First-principles data

| compound | space group | case | functional | remark | result |
|---|---|---|---|---|---|
| TiZrSe₃Te | Cm, no. 8 | biaxially strained by -1% in the (100) plane | r2SCAN+rVV10 | - | electronic DOS in a window of about ±0.2 eV centered on the Fermi energy 0.191 states/eV per atom; strain energy per atom 2.155 meV per atom; mean biaxial stress (tension positive) -1.205 GPa |
| PbSc₄Te₃ | Pm3̄m, no. 221 | - | DFT (PBEsol) | - | electronic DOS in a window of about ±0.2 eV centered on the Fermi energy 0.490 states/eV per atom; modulus of rigidity (Hill average) 35.17 GPa; aggregate Young's modulus Y (VRH) 90.31 GPa; stiffness matrix element C11 169.9 GPa; stiffness matrix element C12 19.51 GPa; stiffness matrix element C44 19.97 GPa |
| BiTe | P6₃/mmc, no. 194 | - | r2SCAN meta-GGA | doubtful | electronic DOS in a window of about ±0.2 eV centered on the Fermi energy 0.605 states/eV per atom |
| ScSrS₂ | R3̄m, no. 166 | - | DFT (PBEsol) | - | electronic DOS in a window of about ±0.2 eV centered on the Fermi energy 0.419 states/eV per atom; ⟨vF⟩ 5.274 10⁵ m/s; modulus of rigidity (Hill average) 50.63 GPa; aggregate Young's modulus Y (VRH) 124.9 GPa; stiffness matrix element C11 136.8 GPa; stiffness matrix element C12 36.97 GPa |